First-principles data

- Cu2CdGeSe2S2 (Fmm2, #42): r²SCAN shifted to the HSE06 gap refractive index at long wavelengths 2.86, electronic permittivity 8.20, refractive index at 589 nm 3.22, birefringence at long wavelengths 0.167, birefringence at 589 nm 0.217, onset of direct absorption at 1 per μm 1.26 eV
- Ba3Po2Se (P-3m1, #164): r²SCAN+rVV10 shifted to the HSE06 gap refractive index at long wavelengths 2.39, electronic permittivity 5.73, refractive index at 589 nm 2.64, birefringence at long wavelengths 0.008, birefringence at 589 nm 0.007, onset of direct absorption at 1 per μm 2.50 eV
- Cu2ZrTeSeS (C2/m): r²SCAN shifted to the HSE06 gap refractive index at long wavelengths 3.33, electronic permittivity 11.1, refractive index at 589 nm 3.47, birefringence at long wavelengths 0.661, birefringence at 589 nm 0.800, onset of direct absorption at 1 per μm 0.84 eV
- Rb2ZnP2Se6 (P-1, #2): r²SCAN+rVV10 shifted to the HSE06 gap refractive index at long wavelengths 2.31, electronic permittivity 5.33, refractive index at 589 nm 2.46, birefringence at long wavelengths 0.202, birefringence at 589 nm 0.235, Abbe number 11
- Si2H6S (Pbcn, #60): r²SCAN+rVV10 shifted to the HSE06 gap refractive index at long wavelengths 1.77, electronic permittivity 3.12, refractive index at 589 nm 1.80, birefringence at long wavelengths 0.050, birefringence at 589 nm 0.055, Abbe number 32
- Rb2NbF7 (C2/c, #15): r²SCAN shifted to the HSE06 gap refractive index at long wavelengths 1.50, electronic permittivity 2.26, refractive index at 589 nm 1.52, birefringence at long wavelengths 0.028, birefringence at 589 nm 0.029, Abbe number 67
- ordered RbBa0.5Ca0.5Cl3 (P21/c, #14): r²SCAN+rVV10 shifted to the HSE06 gap refractive index at long wavelengths 1.62, electronic permittivity 2.61, refractive index at 589 nm 1.64, birefringence at long wavelengths 0.004, birefringence at 589 nm 0.004, Abbe number 47
- Fr2AgInBr6 (Fm-3m, #225): r²SCAN+rVV10 shifted to the HSE06 gap refractive index at long wavelengths 2.04, electronic permittivity 4.14, refractive index at 589 nm 2.19, onset of direct absorption at 1 per μm 2.22 eV, calculated onset above band gap 0.92 eV, onset of direct absorption at 10 per μm 3.30 eV
- C4H9N4Sb (P-1, #2): r²SCAN+rVV10 shifted to the HSE06 gap refractive index at long wavelengths 1.80, electronic permittivity 3.25, refractive index at 589 nm 1.85, birefringence at long wavelengths 0.268, birefringence at 589 nm 0.295, Abbe number 23
- C3H12BiCl3N6S3 (Cc, #9): r²SCAN shifted to the HSE06 gap with spin–orbit coupling refractive index at long wavelengths 1.96, electronic permittivity 3.84, refractive index at 589 nm 2.06, birefringence at long wavelengths 0.072, birefringence at 589 nm 0.089, Abbe number 11
- Rb2Li2SnO4 (C2/m, #12): r²SCAN shifted to the HSE06 gap refractive index at long wavelengths 1.79, electronic permittivity 3.20, refractive index at 589 nm 1.82, birefringence at long wavelengths 0.028, birefringence at 589 nm 0.029, Abbe number 39
- Tl3YPu2S6 (C2/m): r²SCAN+rVV10 shifted to the HSE06 gap refractive index at long wavelengths 2.49, electronic permittivity 6.22, refractive index at 589 nm 2.65, birefringence at long wavelengths 0.057, birefringence at 589 nm 0.115, onset of direct absorption at 1 per μm 2.51 eV